Calculated properties

compound	space group	case	measured	theory	remark	result
orthorhombic Ge6S2SeTe3	Pmmm	-	-	r2SCAN	-	mass density 5.591 g/cm3; avg. NN distance r_NN 2.858 angstrom; lattice parameter along the a axis 4.070 angstrom; b 5.755 angstrom; unit cell dimension c 12.20 angstrom; ⟨d_NN⟩ (Ge site, 6-fold coordination) 2.877 angstrom
rhombohedral CdHg4Se2Te3	R3m	-	-	r2SCAN	-	mass density 7.321 g/cm3; avg. NN distance r_NN 2.758 angstrom; lattice parameter along the a axis 4.540 angstrom; unit cell dimension c 55.48 angstrom; ⟨d_NN⟩ (Cd site, 4-fold coordination) 2.755 angstrom
trigonal CuCoNiIr	P3m1	-	-	r2SCAN	-	mass density 12.74 g/cm3; avg. NN distance r_NN 2.493 angstrom; lattice parameter along the a axis 2.612 angstrom; unit cell dimension c 8.239 angstrom; ⟨d_NN⟩ (Ni site, 12-fold coordination) 2.546 angstrom
monoclinic MgAgCaSr	Cm	-	-	PBEsol	-	mass density 3.499 g/cm3; avg. NN distance r_NN 3.035 angstrom; lattice parameter along the a axis 13.07 angstrom; b 9.327 angstrom; unit cell dimension c 8.627 angstrom; β (conventional cell) 110.3 deg
trigonal V3TiSi2C6	P3m1	-	-	r2SCAN	-	mass density 4.014 g/cm3; avg. NN distance r_NN 1.918 angstrom; lattice parameter along the a axis 3.161 angstrom; unit cell dimension c 15.72 angstrom; ⟨d_NN⟩ (V site, 4-fold coordination) 1.949 angstrom
monoclinic AlTlCd2Cl4	Cm	-	-	r2SCAN	-	mass density 4.147 g/cm3; avg. NN distance r_NN 2.471 angstrom; lattice parameter along the a axis 5.857 angstrom; b 12.57 angstrom; unit cell dimension c 6.535 angstrom; β (conventional cell) 95.54 deg
Co4CuSe8	F-43m	+1.2% uniaxial strain along [001]	-	r2SCAN	-	mass density 6.395 g/cm3; avg. NN distance r_NN 2.344 angstrom; minimum distance from Cu to its nearest neighbors 2.339 angstrom; maximum first-shell Cu–neighbour separation r_max 2.339 angstrom; mean transverse normal strain -0.413 %
rhombohedral Hg2Mg2S3Se	R3m	-	-	r2SCAN	-	mass density 5.145 g/cm3; avg. NN distance r_NN 2.501 angstrom; lattice parameter along the a axis 4.155 angstrom; unit cell dimension c 40.46 angstrom; ⟨d_NN⟩ (Hg site, 4-fold coordination) 2.575 angstrom
tetragonal CuLaSe	P4/nmm	-	-	r2SCAN	-	mass density 6.153 g/cm3; avg. NN distance r_NN 2.945 angstrom; lattice parameter along the a axis 4.812 angstrom; unit cell dimension c 6.561 angstrom; ⟨d_NN⟩ (Cu site, 10-fold coordination) 3.186 angstrom
monoclinic Cu2TiScSi2	P21/m	-	-	r2SCAN	-	mass density 5.239 g/cm3; avg. NN distance r_NN 2.465 angstrom; lattice parameter along the a axis 6.370 angstrom; b 3.847 angstrom; unit cell dimension c 7.144 angstrom; β (conventional cell) 91.20 deg
orthorhombic SnZrSr2O6	Pmm2	-	-	PBEsol	-	mass density 5.824 g/cm3; avg. NN distance r_NN 2.203 angstrom; lattice parameter along the a axis 4.113 angstrom; b 5.775 angstrom; unit cell dimension c 5.776 angstrom; average Sr-site bond length (first coordination sphere) 2.872 angstrom
tetragonal WOS	P4/nmm	-	-	PBEsol	-	mass density 9.243 g/cm3; avg. NN distance r_NN 2.243 angstrom; lattice parameter along the a axis 3.187 angstrom; unit cell dimension c 8.202 angstrom; ⟨d_NN⟩ (W site, 4-fold coordination) 2.083 angstrom
trigonal TiN2O6F2	P-3m1	-	-	r2SCAN+D3(BJ)	-	mass density 2.949 g/cm3; avg. NN distance r_NN 1.403 angstrom; lattice parameter along the a axis 4.884 angstrom; unit cell dimension c 5.720 angstrom; ⟨d_NN⟩ (N site, 4-fold coordination) 1.363 angstrom
orthorhombic Hf2Te	Cmcm	-	-	PBEsol	-	mass density 12.69 g/cm3; avg. NN distance r_NN 2.968 angstrom; lattice parameter along the a axis 3.591 angstrom; b 14.36 angstrom; unit cell dimension c 4.917 angstrom; ⟨d_NN⟩ (Hf site, 10-fold coordination) 3.066 angstrom
hexagonal BiTh	P63/mmc	-	-	PBEsol	-	mass density 10.80 g/cm3; avg. NN distance r_NN 3.241 angstrom; lattice parameter along the a axis 4.461 angstrom; unit cell dimension c 7.866 angstrom; minimum distance from Bi to any other atom 3.241 angstrom
hexagonal Zn3Mg3Ni4Sr2	P6/mmm	-	-	r2SCAN	-	mass density 5.088 g/cm3; avg. NN distance r_NN 2.646 angstrom; lattice parameter along the a axis 5.709 angstrom; unit cell dimension c 7.852 angstrom
trigonal Pt2Hf3S7Se3	P3m1	-	-	HSE06+D3	-	mass density 7.005 g/cm3; avg. NN distance r_NN 2.502 angstrom; lattice parameter along the a axis 3.614 angstrom; unit cell dimension c 29.07 angstrom; ⟨d_NN⟩ (Hf site, 6-fold coordination) 2.566 angstrom
α-ThSi2-type LaSi2	-	-	density = 5.14 g/cm³ (tetragonal, theoretical density), a = 4.281, c = 13.75 Å (α-ThSi2 type)	PBEsol	-	mass density 5.145 g/cm3; avg. NN distance r_NN 2.621 angstrom; lattice parameter along the a axis 4.238 angstrom; unit cell dimension c 14.02 angstrom; ⟨d_NN⟩ (La site, 12-fold coordination) 3.196 angstrom
tetragonal GaAlSc6O	P4/nmm	-	-	r2SCAN	-	mass density 3.745 g/cm3; avg. NN distance r_NN 2.385 angstrom; lattice parameter along the a axis 6.210 angstrom; unit cell dimension c 8.793 angstrom
Pb2Cd2SnSe5	R3m	R3m order with 25% unlike pairs	-	r2SCAN	-	mass density 7.267 g/cm3; avg. NN distance r_NN 2.936 angstrom
cubic Fe7Co	Fm-3m	-	-	PBEsol	doubtful	mass density 9.306 g/cm3; avg. NN distance r_NN 2.421 angstrom; lattice parameter along the a axis 6.847 angstrom; ⟨d_NN⟩ (Fe site, 12-fold coordination) 2.421 angstrom
tetragonal PtScSi	I41md	-	-	PBEsol	-	mass density 8.405 g/cm3; avg. NN distance r_NN 2.521 angstrom; lattice parameter along the a axis 3.796 angstrom; unit cell dimension c 14.71 angstrom; ⟨d_NN⟩ (Sc site, 12-fold coordination) 3.000 angstrom
TaHfC2	C2/m	-	Ta0.5Hf0.5C (alloy, rock salt, Fm-3m): density = 13.6 g/cm³ (X-ray diffraction)	r2SCAN	-	mass density 13.57 g/cm3; avg. NN distance r_NN 2.251 angstrom; lattice parameter along the a axis 10.66 angstrom; b 3.213 angstrom; unit cell dimension c 9.082 angstrom; β (conventional cell) 115.2 deg
Pt2Ti3Al5	P4/mmm	-	-	r2SCAN	-	mass density 7.205 g/cm3; avg. NN distance r_NN 2.717 angstrom; lattice parameter along the a axis 2.887 angstrom; unit cell dimension c 18.49 angstrom; average Ti-site bond length (first coordination sphere) 2.951 angstrom
orthorhombic Ru2W3Ta3	Immm	-	-	r2SCAN	-	mass density 16.75 g/cm3; avg. NN distance r_NN 2.682 angstrom; lattice parameter along the a axis 3.197 angstrom; b 4.533 angstrom; unit cell dimension c 17.73 angstrom; ⟨d_NN⟩ (Ru site, 8-fold coordination) 2.723 angstrom
rhombohedral Ga4InAs3P2	R3m	-	-	r2SCAN	-	mass density 4.953 g/cm3; avg. NN distance r_NN 2.421 angstrom; lattice parameter along the a axis 4.004 angstrom; unit cell dimension c 49.30 angstrom; ⟨d_NN⟩ (P site, 4-fold coordination) 2.410 angstrom
B6NAs5	Pmm2	-	-	r2SCAN	-	mass density 5.088 g/cm3; avg. NN distance r_NN 1.906 angstrom; lattice parameter along the a axis 3.285 angstrom; b 9.823 angstrom; unit cell dimension c 4.587 angstrom; ⟨d_NN⟩ (As site, 4-fold coordination) 2.058 angstrom
hexagonal WMoTe4	P-6m2	-	-	r2SCAN+rVV10	-	mass density 8.478 g/cm3; avg. NN distance r_NN 2.725 angstrom; lattice parameter along the a axis 3.546 angstrom; unit cell dimension c 14.22 angstrom; ⟨d_NN⟩ (W site, 6-fold coordination) 2.726 angstrom
Mo3B4	Immm	-	-	r2SCAN	-	mass density 8.178 g/cm3; avg. NN distance r_NN 2.026 angstrom; lattice parameter along the a axis 3.069 angstrom; b 3.149 angstrom; unit cell dimension c 13.91 angstrom; average Mo-site bond length (first coordination sphere) 2.360 angstrom
ScSiGe	Cmcm	-	-	r2SCAN	-	mass density 4.585 g/cm3; avg. NN distance r_NN 2.721 angstrom; lattice parameter along the a axis 3.719 angstrom; b 10.26 angstrom; unit cell dimension c 5.529 angstrom; ⟨d_NN⟩ (Si site, 12-fold coordination) 2.911 angstrom
tetragonal Zn2MgSe3	I-4m2	-	-	PBEsol	-	mass density 4.589 g/cm3; avg. NN distance r_NN 2.470 angstrom; lattice parameter along the a axis 4.049 angstrom; unit cell dimension c 17.30 angstrom; ⟨d_NN⟩ (Se site, 4-fold coordination) 2.486 angstrom
tetragonal CrCu2GeSe4	I-42m	-	-	r2SCAN	-	mass density 5.317 g/cm3; avg. NN distance r_NN 2.416 angstrom; lattice parameter along the a axis 5.765 angstrom; unit cell dimension c 10.67 angstrom; ⟨d_NN⟩ (Ge site, 4-fold coordination) 2.396 angstrom